bare β-Si3N4(0001), Mg atom (bonded to C, and to 3 N of the surface) of adsorbed MgCp2 (with a ligand detached from its metal), coverage 0.67 per nm²
functional: r²SCAN+rVV10
remark: the surface is metastable, as it has a lower form; partly dissociated, with a bond stretched by over 18%; at best metastable, as a reacted form is lower
bonded Mg–C distance: 2.50 Å
length of the shortest bond from magnesium to surface nitrogen: 2.14 Å
maximum bond length r_max(Mg–N_surf): 2.50 Å
vertical distance above the highest heavy atom of the adsorbate-free surface: 0.7 Å